According to evGW@r²SCAN, ordered Al<sub>2</sub>Si<sub>1.5</sub>Ge<sub>0.5</sub>O<sub>7</sub> (space group R-3m, #166) has a computed energy band gap of 5.9 eV.
According to HSEsol, ScHfNi<sub>4</sub>Al<sub>2</sub> (space group P-6m2, #187) has a bulk modulus of 153 GPa.
At the r²SCAN level, Mn<sub>3</sub>FeGe<sub>2</sub>F<sub>12</sub> (space group C2, #5) shows a maximum spin magnetic moment on a single atom of 4.342 μB.
According to optB86b-vdW+SOC, BaCeCo<sub>2</sub>O<sub>6</sub> (space group P4/mmm, #123) has a D(E) averaged from about 0.2 eV below to about 0.2 eV above E<sub>F</sub> of 0.927 states/eV per atom and a max. abs. orbital moment on a single atom of 0.084 μB.
At the MACE-MPA-0 (machine-learned potential) level, stannite Cu2CdSiTe4 (space group I-42m) (-1.5% biaxial strain in the (100) plane) shows an E(ε) − E(0) of 2.106 meV per atom and a mean in-plane normal stress in the tension-positive convention of -0.792 GPa.
At the LDA level, Na<sub>3</sub>AuS<sub>2</sub> (space group R32, #155) (constrained to the Ag<sub>3</sub>AuS<sub>2</sub> lattice) shows an electron band mass of 0.49 m_0.
At the r²SCAN level, Ni<sub>2</sub>CuIn (space group Fm-3m, #225) shows a crystallographic density D<sub>x</sub> of 9.499 g/cm³, an average nearest-neighbor distance of 2.561 Å, a lattice constant a of 5.914 Å and a mean distance d<sub>avg</sub> of the 8 nearest atoms from the In site of 2.561 Å.
According to PBEsol, Sr<sub>3</sub>NiNb<sub>2</sub>O<sub>9</sub> (space group P-3m1, #164) has a maximum spin magnetic moment on a single atom of 1.548 μB.
At the GAM level, Au<sub>3</sub>Ni<sub>4</sub>Si (space group P4/mmm, #123) (P = 9 GPa) (remark: doubtful: the average over energy may be far from the value at the Fermi level itself, and can even change the other way) shows a D(E) averaged from about 0.2 eV below to about 0.2 eV above E<sub>F</sub> of 0.840 states/eV per atom.
According to LDA, SrInSn4 (space group Immm) has a D(E) averaged from about 0.2 eV below to about 0.2 eV above E<sub>F</sub> of 0.412 states/eV per atom.
According to r²SCAN, NiAgCu<sub>2</sub> (space group P2/m, #10) has a D(E) averaged from about 0.2 eV below to about 0.2 eV above E<sub>F</sub> of 0.479 states/eV per atom and an average electron speed at the Fermi level of 5.364 10⁵ m/s.
At the PBEsol level, YRhH<sub>6</sub> (space group R-3m, #166) shows a C13 of 48.19 GPa, a C33 of 130.0 GPa, a C44 of 42.79 GPa, a Poisson's ratio (Voigt–Reuss–Hill average) of 0.248, a longitudinal wave velocity of the polycrystalline aggregate of 5.394 km/s and a speed of sound (shear waves, polycrystal) of 3.123 km/s.
According to r²SCAN, ordered K<sub>0.5</sub>Na<sub>0.5</sub>SrCl<sub>3</sub> (space group R3, #146) (-0.8% (10-10) biaxial strain) has a volume of 31 Å³/atom.
At the PET-OMat-S (machine-learned potential) level, K4Te3Se (space group Pm) shows a G<sub>Hill</sub> of 6.70 GPa, an E<sub>VRH</sub> of 17.14 GPa, a Poisson's ratio (Voigt–Reuss–Hill average) of 0.279, a longitudinal wave velocity of the polycrystalline aggregate of 2.475 km/s, a speed of sound (shear waves, polycrystal) of 1.370 km/s and an elastic Debye temperature θ<sub>D</sub> of 137.7 K.
According to MACE-MPA-0 (machine-learned potential), SrCaPb2Se4 (space group Imma) has a G<sub>Hill</sub> of 25.17 GPa, an E<sub>VRH</sub> of 63.10 GPa, a Poisson's ratio (Voigt–Reuss–Hill average) of 0.253, a longitudinal wave velocity of the polycrystalline aggregate of 3.570 km/s, a speed of sound (shear waves, polycrystal) of 2.053 km/s and an elastic Debye temperature θ<sub>D</sub> of 218.9 K.
At the r²SCAN level, MoVS<sub>3</sub>Se (space group Pm, #6) (remark: doubtful: it includes the strain energy of another functional's geometry) shows a formation energy of -0.8 eV per atom.
According to PBEsol, In3GaTe3Se (space group Cm) (-0.75% uniaxial strain along [010]) has a volume of 27 Å³/atom.
At the AM05 level, Ca2AgBiSe4 (space group P2/m) shows a volume of 25 Å³/atom.
According to r²SCAN, Fe<sub>3</sub>Pt<sub>12</sub>Al (space group P4/mmm, #123) (+2.25% (001) biaxial strain) has a computed energy band gap of 0.0 eV.
According to rVV10, BiAs<sub>7</sub>Te<sub>12</sub> (space group Pm, #6) (remark: doubtful: it relaxed to a cell whose proportions differ from the given one's by over 8%) has a volume of 32 Å³/atom.
According to PBEsol, CsK<sub>2</sub>I<sub>3</sub> (space group P-3m1, #164) has a volume of 47 Å³/atom.
According to PBEsol+U, Cu<sub>4</sub>P<sub>2</sub>O<sub>9</sub> (space group Pnma, #62) has a magnetic moment of 0.3 μB/atom.
At the HSE06 level, Hg<sub>3</sub>Zn<sub>3</sub>Se<sub>4</sub>Te<sub>2</sub> (space group Cm, #8) shows a volume of 28 Å³/atom.
At the LMBJ level, Zn<sub>2</sub>HgS<sub>2</sub>Te (space group I-4m2, #119) (P = 3 GPa) shows an electron band mass of 0.20 m_0.